Formula & Space group & System & Theory & Result \\
\hline
TiGeSeTe3 & Cmc21 & - & r²SCAN+D3(BJ) & average electron effective mass 0.66 m_0 \\
Ti3NbMn4 & Pmmm & - & r2SCAN & density of states within about 0.2 eV of the Fermi energy 0.919 states/eV per atom \\
FeIr3 & Pm-3m & +1.5% biaxial strain in the (111) plane & PBEsol & net magnetic moment μ 0.00 Bohr magnetons per atom \\
orthorhombic TiNiSi & Pnma & +1% uniaxial strain along [100] & CHGNet 0.3.0 (machine-learned potential) & E$_{strained}$ − E$_{unstrained}$ 0.200 meV/atom; uniaxial stress (+ tensile, − compressive) 0.537 GPa \\